| Compound | Case | Functional | Remark | Result |
|---|---|---|---|---|
| SiIOC(CH3)(CHC(CH3)(O))(a) fragmentation to acac(a) + SiI(a) on (111)-oriented CoSi2 with a terminating layer of Si | acac: acetylacetonate | optB88-vdW//rev-vdW-DF2 | the same calculation in rev-vdW-DF2 missed its lab check | E_a from the adsorbed reactant 1.28 eV |
| the reaction MoCp(CO)* → Mo(Cp)* + CO* on Mo(111) | - | RPBE//rev-vdW-DF2 | the top lies below the separated reactants or products | E_a from the adsorbed reactant -0.17 eV |
| *SiCl3OCH3 → *CH3O + *SiCl3 on the Si-terminated (10-12) facet of TaSi2 | - | r2SCAN+rVV10//rev-vdW-DF2 | the same calculation in rev-vdW-DF2 missed its lab check; DFT didn't follow the whole path | E_a from the adsorbed reactant 0.46 eV; apparent activation energy relative to the gas-phase reactant -0.06 eV |
| dissociation of SiClN(C(CH3)(NCH(CH3)2))(CH(CH3)2)* into iPr-amd* and SiCl* on Si-terminated NiSi2(111) | iPr-amd: N,N'-diisopropylacetamidinate | optB88-vdW//rev-vdW-DF2 | the same calculation in rev-vdW-DF2 missed its lab check; the barrier may be too low, as DFT didn't follow the whole path | E_a from the adsorbed reactant 0.67 eV |
| dissociation step CCHC(ad) → CHC(ad) + C(ad) on a C54-TiSi2(131) slab terminated by Si and Ti atoms (lattice constants a < b < c) | - | optB88-vdW//rev-vdW-DF2 | the same calculation in rev-vdW-DF2 missed its lab check; the barrier may be too low, as DFT didn't follow the whole path | E_a from the adsorbed reactant 1.47 eV |
| reaction cyclo[CCCHCHCHCH]* → CCHCHCHCHC* on Ru/Si-terminated CsCl-type RuSi(110) | - | RPBE//rev-vdW-DF2 | - | E_a from the adsorbed reactant 1.47 eV |
| the reaction WOF3* → WF3* + O* on W(110) | - | RPBE//rev-vdW-DF2 | the barrier may be too low, as DFT didn't follow the whole path | E_a from the adsorbed reactant 0.72 eV |
| the reaction Al(N(CH3)2)2(acac)* → Al(N(CH3)2)2* + acac* on Al/Ir-terminated IrAl(110) | acac: acetylacetonate | optB88-vdW//rev-vdW-DF2 | the same calculation in rev-vdW-DF2 missed its lab check; the saddle has no imaginary mode on a rigid slab; the barrier may be too low, as DFT didn't follow the whole path | E_a from the adsorbed reactant 0.92 eV; apparent activation energy relative to the gas-phase reactant -1.72 eV |
| the reaction PH2* → PH* + H* on Ni/Si-terminated NiSi(010) (axes b < a < c) | - | RPBE//rev-vdW-DF2 | - | E_a from the adsorbed reactant 0.21 eV |
| NH* dissociation to H* and N* on the Si-terminated Mo3Si(110) surface | - | r2SCAN+rVV10//rev-vdW-DF2 | the same calculation in rev-vdW-DF2 missed its lab check | E_a from the adsorbed reactant 1.51 eV |
| *COOH → *CO + *OH on the Si-terminated (10-12) facet of NbSi2 | - | rev-vdW-DF2 | this method missed its lab check; the surface itself rearranges | E_a from the adsorbed reactant 0.86 eV |
| the reaction Rh(cod)* → Rh* + cod* on Rh(111) | cod: 1,5-cyclooctadiene | optB88-vdW//rev-vdW-DF2 | the same calculation in rev-vdW-DF2 missed its lab check; a much lower path may exist; DFT didn't follow the whole path | E_a from the adsorbed reactant 1.50 eV |
| scission of SiH2I* into SiH2* and I* on the (011) face of PtSi terminated by Si (axes b < a < c) | - | RPBE//rev-vdW-DF2 | - | E_a from the adsorbed reactant 0.50 eV |
| reaction Ir(MeCp)(chd)* → Ir(chd)* + (MeCp)* on Ir(111) precovered with 5.0 O per nm² | 1.61 nm² cell, chd: 1,3-cyclohexadiene | RPBE//rev-vdW-DF2 | the barrier may be too high, as the path starts above the reactants' lowest state; DFT didn't follow the whole path; the reactant is unbound in this method, so this means little | E_a from the adsorbed reactant 1.06 eV |
| elementary step AlCl3* + * → AlCl2* + Cl* on θ-CuAl2(001) with Al termination | - | RPBE//rev-vdW-DF2 | - | E_a from the adsorbed reactant 0.26 eV; apparent activation energy relative to the gas-phase reactant -0.87 eV |
| SiCl2I* dissociation to SiCl2* + I* over the hexagonal MoSi2(10-11) surface with Si termination | - | r2SCAN+rVV10//rev-vdW-DF2 | the same calculation in rev-vdW-DF2 missed its lab check; the surface itself rearranges | E_a from the adsorbed reactant 0.13 eV |
| the reaction Ru(EtCp)2* → Ru(cyclo[C(CHCH3)CHCHCHCH])(EtCp)* + H* on Ru(10-11) | - | r2SCAN+rVV10//rev-vdW-DF2 | the same calculation in rev-vdW-DF2 missed its lab check | E_a from the adsorbed reactant 0.34 eV; apparent activation energy relative to the gas-phase reactant -1.73 eV |
| Ta(NH)F5* → Ta(HF)NF4* on the N-terminated ε-TaN(10-11) surface | - | r2SCAN+rVV10//rev-vdW-DF2 | the same calculation in rev-vdW-DF2 missed its lab check; a lower path, on which other bonds change too, may exist; the barrier may be far too high, as the path may not begin at the reactant's lowest pose; only an estimate, as no saddle converged | E_a from the adsorbed reactant 2.38 eV |
| reaction AlH(EtCp)* → Al(EtCp)* + H* on Al/Co-terminated CoAl(110) | - | RPBE//rev-vdW-DF2 | - | E_a from the adsorbed reactant 0.03 eV |
| the reaction Al(CH3)3* → Al(CH3)2* + CH3* on Al-terminated RuAl(100) precovered with 2.5 acac per nm² | 1.61 nm² cell, acac: acetylacetonate | RPBE//rev-vdW-DF2 | the reactant is unbound in this method, so this means little | E_a from the adsorbed reactant 1.62 eV |
| dissociation of AlH(N(CH3)3)* into Al(N(CH3)3)* and H* on Al/Ni-terminated NiAl(110) | - | RPBE//rev-vdW-DF2 | - | E_a from the adsorbed reactant 0.29 eV |
| elementary step MoONCl* → MoON* + Cl* on β-Mo2N(001) (Mo/N termination) | - | r2SCAN+rVV10//rev-vdW-DF2 | the same calculation in rev-vdW-DF2 missed its lab check | E_a from the adsorbed reactant 0.58 eV |
| SiClCH3(ads) → SiCH3(ads) + Cl(ads) on the Ni(111) surface | - | rev-vdW-DF2 | this method missed its lab check | E_a from the adsorbed reactant 0.10 eV |
| the reaction Ti(CH3CH(CH3)O)(NH2)* → Ti(NH2)* + CH3CH(CH3)O* on N/Ti-terminated TiN(100) | - | optB88-vdW//rev-vdW-DF2 | the same calculation in rev-vdW-DF2 missed its lab check; the saddle has no imaginary mode on a rigid slab | E_a from the adsorbed reactant 2.20 eV |